compound & theory & remark & result \\
\hline
rhombohedral AlF$_3$(11$\bar{2}$0) on top of cubic Ge(110), fit 2 & r²SCAN+rVV10 & - & work of separation 0.605 J/m²; shortest distance across 2.05 Å; interface dipole 1.81 eV \\
cubic AlAs(110) on top of trigonal HfS$_2$(0001) & r²SCAN+rVV10 & - & work of separation 0.211 J/m²; shortest distance across 3.34 Å; interface dipole -0.127 eV \\
monoclinic Co$_2$Al$_9$(001) on top of face-centered cubic Au(111), fit 3 & r²SCAN+rVV10 & - & work of separation 2.75 J/m²; shortest distance across 2.51 Å; contact potential -0.941 eV \\
I4/mmm Ca4Sb2O(001) on Aea2 Si2CN4(100) & r²SCAN+rVV10 & - & work of separation 0.978 J/m²; shortest distance across 2.27 Å; interface dipole -1.47 eV \\
cubic SrTiO$_3$(110) on top of monoclinic LaTaO$_4$(100) & r²SCAN+rVV10 & - & work of separation 1.25 J/m²; shortest distance across 2.37 Å; interface dipole 0.165 eV \\
Ta(110)/CaO(001) & r²SCAN+rVV10 & this method failed a lab check: a work of adhesion's change between two substrates & work of separation 1.27 J/m²; work of adhesion (at most twice the metal's surface energy) 1.27 J/m²; contact angle 124 degrees \\
cubic AgCl(100) on top of tetragonal WO$_3$(001) & r²SCAN+rVV10 & - & work of separation 0.279 J/m²; shortest distance across 2.43 Å; interface dipole -0.910 eV \\
3C-Ag(110) on top of trigonal CaZn$_2$As$_2$(0001) & r²SCAN+rVV10 & this method failed a lab check: work of separation & work of separation 1.27 J/m² \\
body-centered cubic Na(100) on top of CsCl-type ErMg(100) & r²SCAN+rVV10 & - & work of separation 0.854 J/m²; shortest distance across 3.56 Å; contact potential -0.420 eV \\
trigonal Ge$_2$As$_2$Te$_5$(0001) on top of α-BaCu$_2$Se$_2$(100), fit 2 & r²SCAN+rVV10 & - & work of separation 0.632 J/m²; shortest distance across 2.52 Å; interface dipole -0.394 eV \\
monoclinic Y$_2$MoO$_6$(010) on top of rhombohedral MoS$_2$(0001) & r²SCAN+rVV10 & - & work of separation 0.335 J/m²; shortest distance across 2.93 Å; interface dipole 0.0702 eV \\
orthorhombic Si$_2$N$_2$O(110) on top of orthorhombic inverse perovskite Sr$_3$SiO(010) & r²SCAN+rVV10 & - & work of separation 2.88 J/m²; shortest distance across 1.62 Å; interface dipole 2.73 eV \\
P42/mnm GeO2(100) on Pm-3m BaSnO3(100) & r²SCAN+rVV10 & - & work of separation 1.15 J/m²; shortest distance across 1.91 Å; interface dipole 2.46 eV \\
P21/c ZrO2(11-1) on Fm-3m CdO(100) & r²SCAN+rVV10 & - & work of separation 1.10 J/m²; shortest distance across 2.18 Å; interface dipole 1.78 eV \\
Fm-3m Pt(110) on C2/c BiVO4(11-1) & r²SCAN+rVV10 & this method failed a lab check: work of separation & work of separation 1.25 J/m² \\
cubic ScAl$_3$(110) on top of A15 W(110) & r²SCAN+rVV10 & - & work of separation 4.16 J/m²; shortest distance across 2.59 Å; contact potential -0.641 eV \\